First-principles data

Compound & Symmetry & Case & observed & Method & Remark & Result \\
\hline
TaNbO5 & Pm & neutral Vac_O center (next to 2 Ta), 28 atoms/cell & - & HSE06 & doubtful: the moment doesn't fit the electron count, so bands are partly filled on this k-mesh & computed largest energy gap near the Fermi level 3.121 eV; computed highest occupied to lowest unoccupied eigenvalue gap 0.000 eV; total spin moment ms of the cell 0.750 μB; maximum site-projected spin moment 0.090 μB \\
MgZnO2 & P3m1 & neutral Zn-on-Mg antisite, 36-atom cell & Mg0.5Zn0.5O (alloy): band gap 4.5 eV (film, metastable solid solution) & HSE06@PBE & - & computed largest energy gap near the Fermi level 3.499 eV; computed highest occupied to lowest unoccupied eigenvalue gap 3.499 eV \\
beta-trisilicon tetranitride & P63/m & - & Si3N4 (amorphous): band gap 5.0 eV (approximate value) & HSE06@PBE & - & computed largest energy gap near the Fermi level 5.785 eV; computed highest occupied to lowest unoccupied eigenvalue gap 5.785 eV \\
hafnium oxysulfide & P213 & - & - & PBEsol & - & computed largest energy gap near the Fermi level 2.820 eV; computed highest occupied to lowest unoccupied eigenvalue gap 2.820 eV \\